Compound; Symmetry; System; Method; Remark; Result
Co3Ir2(110) slab; I4/mmm; slab thickness = 5.6 Å; PBEsol; -; "average distance from each atom to its closest neighbor 2.414 angstrom; slab thickness d between the centres of the outermost atoms 3.656 angstrom; shortest interatomic distance 2.337 angstrom"
Al2GaZr; P4/mmm; Zr(i)⁰, simulation box of 32 atoms; r2SCAN; -; density of states within about 0.4 eV of the Fermi energy 0.418 states/eV per atom
Cd2P3I; C2/c; (010) surface, 9.3 Å film; BEEF-vdW; -; ionization energy 4.7 eV
SnCu2Sc2(101) slab; P4/mbm; slab thickness = 4.7 Å; r2SCAN; -; density of states within about 0.2 eV of the Fermi energy 0.963 states/eV per atom
In3Ir2TiZr2(010) slab; Amm2; slab thickness = 19.3 Å; HSE06; -; density of states within about 0.2 eV of the Fermi energy 0.417 states/eV per atom
NiPtC6N6; Fm-3m; -; PBEsol+SOC; -; "largest local magnetic moment (spin contribution) 1.573 μ_B; maximum absolute m_orb over all atomic sites 0.113 μ_B"
Rb2WClI3Br2; Cm; -; PET-MAD-S 1.6 (machine-learned potential); -; Debye temperature from elastic wave velocities 118.2 K
ZnO2; Pa-3; (001) surface, 4.9 Å film; WC; -; surface energy γ 0.9 J/m^2
LuAgSn; P63mc; (11-20) surface, 9.2 Å film; HISS; doubtful: it includes the strain energy of another functional's geometry; surface energy γ 1.2 J/m^2
SrMgGe3; Cmcm; (001) surface, 8.1 Å film; PBEsol; -; "average distance from each atom to its closest neighbor 2.737 angstrom; slab thickness d between the centres of the outermost atoms 6.563 angstrom; shortest interatomic distance 2.489 angstrom"
Ir2Lu5; C2/c; -; PBEsol; -; density of states within about 0.4 eV of the Fermi energy 0.849 states/eV per atom
CoHfAs; Pnma; -; HSE06; -; density of states within about 0.4 eV of the Fermi energy 0.210 states/eV per atom
cadmium diarsenide; Pna21; V(As)⁰ (site 2 of 2), 24-atom supercell, Cd-rich conditions; PET-OMAD-S (machine-learned potential); -; energy of formation 1.7 eV
sodalite-type C4A3; -; Fe(Al), 1 in every 12 substituted; HSE06; doubtful: two programs disagree under PBEsol; substitution energy E_sub 3.8 eV
PdFeSb4(010) slab; P21/c; slab thickness = 12.7 Å; HSE06; -; calculated electronic band gap 0.0 eV
WK3O3F3; R3; V(O)⁰, 30-atom cell, μi = μi(pure element); vdW-DF-C09; doubtful: it includes the strain energy of another functional's geometry; energy of formation 5.6 eV